{"formula": "monoclinic NbSb2(010) surface", "sg": "C2/m, #12", "case": "3.6-Å-thick slab", "xc": "WC", "electron work function [eV]": 4.5}
{"formula": "monoclinic SnPtS4", "sg": "C2/m, #12", "case": "freestanding sheet, N = 2 layers", "xc": "PBE+D3(BJ)", "calculated band gap E_g [eV]": 1.0}